First-principles data

* ScPtIn2 (I4/mmm), (100) surface, 11.2 Å film: r2SCAN+SOC theoretical Eg 0.00 eV